First-principles data

Q: What does r2SCAN give for an O atom (bonded to 1 In and 3 Zn at 1.96 to 2.41 Å) in amorphous In-Ga-Zn oxide (In:Ga:Zn = 1:1:4) (defect-free, quenched sample 3) (remark: such values missed their lab check; a learned potential made the glass)?
A: The C_Q(¹⁷O) is -2.71 MHz and the η_Q is 0.73.

Q: What does LAK on r2SCAN geometries give for an O atom (bonded to 3 In; 2.83 Å from the defect) at an O vacancy holding one H (charge +1; as H on metal; the missing O was bonded to 3 In and 1 Ga; nearest metals Ga at 2.1 Å, In at 2.2 Å, In at 2.3 Å, In at 2.6 Å and Zn at 3.6 Å) in amorphous multicomponent oxide with In, Ga and Zn cations in a mole ratio of 3:2:1 (remark: such values missed their lab check; a learned potential made the glass)?
A: The C_Q(¹⁷O) is 3.98 MHz.

Q: What does r2SCAN give for an O atom (bonded to 1 In, 1 Ga and 1 Zn; 2.72 Å from the defect) at an O vacancy holding one H (charge +1; as H on metal; the missing O was bonded to 1 Ga and 2 Zn; nearest metals Zn at 2.1 Å, Ga at 2.2 Å, Zn at 2.5 Å, Zn at 3.3 Å and Ga at 3.8 Å) in amorphous InGaZnO4 of low density (5.53 g/cm³) (remark: such values missed their lab check; a learned potential made the glass; includes a lasting rearrangement of the glass)?
A: The C_Q(¹⁷O) is 4.54 MHz and the η_Q is 0.80.

Q: What does LAK on r2SCAN geometries give for an O atom (bonded to 1 In and 2 Ga; 3.39 Å from the defect) at an O vacancy holding one H (charge +1; as H on metal; the missing O was bonded to 3 Ga; nearest metals Ga at 1.7 Å, Ga at 1.9 Å, Ga at 2.0 Å, Zn at 3.5 Å and Zn at 3.5 Å) in amorphous multicomponent oxide with In, Ga and Zn cations in a mole ratio of 1:3:2 (remark: such values missed their lab check; a learned potential made the glass; the sign means little, as η is near 1)?
A: The C_Q(¹⁷O) is 3.47 MHz.

Task: estimate the r2SCAN result for an O atom (bonded to 1 In, 1 Ga and 2 Zn at 1.85 to 2.33 Å) in amorphous multicomponent oxide with In, Ga and Zn cations in a mole ratio of 5:1:6 (quenched structure 3, no defects) (remark: such values missed their lab check; a learned potential made the glass).
Answer: C_Q(¹⁷O) -2.23 MHz and η_Q 0.60

Q: What does LAK on r2SCAN geometries give for an O atom (bonded to 2 In and 1 Ga; 2.94 Å from the defect) at interstitial H (charge +1; as a hydroxyl; nearest metals In at 2.5 Å, In at 2.7 Å, In at 2.7 Å, In at 2.9 Å and In at 3.2 Å) in amorphous indium gallium oxide with an atomic In:Ga ratio of 3:1 (remark: such values missed their lab check; a learned potential made the glass)?
A: The C_Q(¹⁷O) is 5.10 MHz.

Q: What does HSE06 on r2SCAN geometries give for an O atom (bonded to 2 Ga and 2 Zn; to 2 Ga and 1 Zn without the defect; 2.89 Å from the defect) at an O vacancy (charge 0; the missing O was bonded to 1 In and 2 Ga; nearest metals Ga at 1.2 Å, In at 1.9 Å, Ga at 2.1 Å, Ga at 3.3 Å and Zn at 3.4 Å) in amorphous multicomponent oxide with In, Ga and Zn cations in a mole ratio of 2:1:2 (remark: such values missed their lab check; a learned potential made the glass; it may ionize in a larger cell)?
A: The C_Q(¹⁷O) is -3.41 MHz.

Q: What does LAK on r2SCAN geometries give for an O atom (bonded to 3 In and 1 Ga at 2.00 to 2.45 Å) in amorphous multicomponent oxide with In, Ga and Zn cations in a mole ratio of 3:1:2 (quenched structure 6, no defects) (remark: such values missed their lab check; a learned potential made the glass)?
A: The C_Q(¹⁷O) is -1.86 MHz.

Q: What does HSE06 on r2SCAN geometries give for an O atom (bonded to 3 In and 1 Ga; 3.75 Å from the defect) at an O vacancy holding one H (charge +1; as H on metal; the missing O was bonded to 3 In and 1 Zn; nearest metals In at 2.0 Å, In at 2.2 Å, Zn at 2.3 Å, In at 2.4 Å and Zn at 3.2 Å) in amorphous multicomponent oxide with In, Ga and Zn cations in a mole ratio of 4:1:1 (remark: such values missed their lab check; a learned potential made the glass)?
A: The C_Q(¹⁷O) is 2.31 MHz.

Task: estimate the HSE06 on r2SCAN geometries result for an O atom (bonded to 2 In, 1 Ga and 1 Zn; 3.21 Å from the defect) at an O vacancy holding one H (charge -1; as H on metal; the missing O was bonded to 1 In and 2 Ga; nearest metals Ga at 1.8 Å, In at 2.1 Å, Ga at 2.7 Å, In at 3.2 Å and Zn at 3.3 Å) in amorphous In-Ga-Zn oxide (In:Ga:Zn = 2:1:1) (remark: such values missed their lab check; a learned potential made the glass; it may ionize in a larger cell; metals trap two of the electrons, and in HSE06 such forms are almost never as stable as charge +1; includes a lasting rearrangement of the glass).
Answer: C_Q(¹⁷O) -2.60 MHz

Task: estimate the HSE06 on r2SCAN geometries result for an O atom (bonded to 3 Ga; to 4 Ga without the defect; 2.62 Å from the defect) at interstitial H (charge -1; as H on metal; nearest metals Ga at 1.6 Å, Ga at 2.3 Å, Ga at 2.6 Å, Ga at 2.7 Å and Ga at 3.1 Å) in amorphous Ga₂O₃ (remark: such values missed their lab check; a learned potential made the glass; usually not the lowest form at this charge; includes a lasting rearrangement of the glass).
Answer: C_Q(¹⁷O) 4.75 MHz

Task: estimate the HSE06 on r2SCAN geometries result for an O atom (bonded to 1 In and 3 Ga; 2.82 Å from the defect) at an O vacancy holding two H (charge 0; as two H on metals; the missing O was bonded to 1 In and 2 Ga; nearest metals Ga at 2.1 Å, Ga at 2.4 Å, In at 2.5 Å, Ga at 2.9 Å and Ga at 3.3 Å) in amorphous multicomponent oxide with In, Ga and Zn cations in a mole ratio of 1:4:1 (remark: such values missed their lab check; a learned potential made the glass; the sign means little, as η is near 1).
Answer: C_Q(¹⁷O) 2.61 MHz